compound  symmetry  system  functional  strain-induced change in total energy [meV atom⁻¹]  average in-plane stress (tensile positive) [GPa]
K2NiF4-type distrontium stannate  I4/mmm  (001) plane strained biaxially by +2%  rigid-ion Morse (force field)  7.981  4.066